formula & symmetry & method & remark & direct absorption onset at α = 1 μm⁻¹ [eV] & theoretical absorption onset energy minus bandgap [eV] & direct absorption onset at α = 10 μm⁻¹ [eV] & α_dir(589 nm) [per μm] & ideal solar cell efficiency for a 0.5 μm thick absorber with direct absorption only [%] \\
\hline
Rb2KSn2Cl7 & C2/m & r²SCAN+rVV10 shifted to the HSE06 gap & - & 3.50 & 0.06 & 3.67 & 0.00 & 1.2 \\
thallium(I) tetrachloroaluminate & #62 & r²SCAN shifted to the HSE06 gap with spin–orbit coupling & - & 5.44 & 0.09 & 5.64 & 0.00 & 0.0 \\
C9H10ClN3O5Ru & #2 & r²SCAN+rVV10 shifted to the HSE06 gap & - & 3.59 & 0.02 & 3.59 & 0.00 & 0.9 \\
C10H5BrCl2N2 & P21 & r²SCAN+rVV10 shifted to the HSE06 gap & - & 4.44 & 0.01 & 4.78 & 0.00 & 0.0 \\
K2IBr & R-3m & r²SCAN shifted to the HSE06 gap with spin–orbit coupling & - & 4.80 & 0.19 & 6.01 & 0.00 & 0.0 \\
KNBr & C2/m & r²SCAN+rVV10 shifted to the HSE06 gap & - & 5.48 & 0.12 & 5.62 & 0.00 & 0.0 \\
Pr3GdAl4O12 & R32 & r²SCAN shifted to the HSE06 gap & 4f levels left out & 5.81 & 0.12 & 7.09 & 0.00 & 0.0 \\
VScNaCl6 & #163 & r²SCAN+U shifted to the HSE06 gap & - & 3.40 & 0.11 & 3.46 & 0.00 & 1.1 \\
FrAgPS3 & C2/m & r²SCAN+rVV10 shifted to the HSE06 gap & - & 3.28 & 0.20 & 4.27 & 0.00 & 2.1 \\
GeNbP3O12 & #161 & r²SCAN shifted to the HSE06 gap & - & 4.90 & 0.14 & 5.18 & 0.00 & 0.0 \\
C4H10ClF2N & #14 & r²SCAN+rVV10 shifted to the HSE06 gap & - & 7.33 & 0.09 & 7.62 & 0.00 & 0.0 \\
magnesium aluminum oxide & #160 & r²SCAN shifted to the HSE06 gap & - & 6.65 & 0.29 & 7.61 & 0.00 & 0.0 \\
C17H17N3O4 & #1 & r²SCAN+rVV10 shifted to the HSE06 gap & - & 3.85 & 0.08 & 3.90 & 0.00 & 0.2 \\
TlLi3Na2Br6 & #12 & r²SCAN+rVV10 shifted to the HSE06 gap & - & 4.44 & 0.81 & 4.86 & 0.00 & 0.0 \\
AuCsCl2 & #166 & r²SCAN+rVV10 shifted to the HSE06 gap & - & 5.54 & 0.57 & 6.22 & 0.00 & 0.0 \\
VKRb3Cl6 & #167 & r²SCAN+U+rVV10 shifted to the HSE06 gap & - & 4.31 & 0.07 & 6.59 & 0.00 & 0.0 \\
Zr2ON2 & P1 & r²SCAN shifted to the HSE06 gap & - & 3.43 & 0.52 & 3.88 & 0.00 & 1.9 \\
manganese(IV) oxide & #84 & r²SCAN+U shifted to the HSE06 gap & - & 3.30 & 0.13 & 3.80 & 0.00 & 2.1 \\
lithium gallium sulfide & #33 & r²SCAN shifted to the HSE06 gap & - & 4.31 & 0.06 & 4.72 & 0.00 & 0.0 \\
HgCs2Se2 & #55 & r²SCAN+rVV10 shifted to the HSE06 gap & - & 3.25 & 0.40 & 3.48 & 0.00 & 2.6 \\
WCuO3F2 & #11 & r²SCAN shifted to the HSE06 gap & - & 4.57 & 0.15 & 4.86 & 0.00 & 0.0 \\
Bi2YLi3S6 & #12 & r²SCAN shifted to the HSE06 gap & - & 3.13 & 0.53 & 3.32 & 0.00 & 3.0 \\
Sr2CaS3 & P-3m1 & r²SCAN+rVV10 shifted to the HSE06 gap & - & 4.04 & 0.65 & 4.16 & 0.00 & 0.0 \\
CuFr4Si2O7 & #2 & r²SCAN shifted to the HSE06 gap & - & 3.76 & 0.05 & 5.03 & 0.00 & 0.1 \\
C18H11BrCl2N2O & P-1 & r²SCAN+rVV10 shifted to the HSE06 gap & - & 3.37 & 0.10 & 3.47 & 0.00 & 1.9 \\
MgCdS2 & R3m & r²SCAN shifted to the HSE06 gap & - & 2.98 & 0.03 & 4.05 & 0.00 & 4.7 \\
K2Te4O9 & #14 & r²SCAN shifted to the HSE06 gap & - & 4.43 & 0.23 & 4.75 & 0.00 & 0.0 \\
NiPd(NH3)4(C2O4)2·4H2O & #23 & r²SCAN+U+rVV10 shifted to the HSE06 gap & - & 5.51 & 0.56 & 5.99 & 0.00 & 0.0 \\
RbNa2GaO3 & Cmcm & r²SCAN shifted to the HSE06 gap & - & 4.37 & 0.06 & 5.13 & 0.00 & 0.0 \\
MnMgCs2F6 & #160 & r²SCAN+U shifted to the HSE06 gap & - & 6.72 & 0.65 & 7.97 & 0.00 & 0.0 \\
Ba2VB2O6 & #12 & r²SCAN+U shifted to the HSE06 gap & - & 4.11 & 0.40 & 7.16 & 0.00 & 0.0 \\
ScLiNa2Cl6 & #146 & r²SCAN shifted to the HSE06 gap & - & 5.68 & 0.06 & 5.74 & 0.00 & 0.0 \\